At the r²SCAN level, triclinic thulium yttrium oxide (Tm3Y13O24) (space group No. 1) shows a B_0 of 152 GPa.
According to r²SCAN, double perovskite neodymium magnesium titanate(10-1) surface has a surface formation energy of 1.5 J m⁻².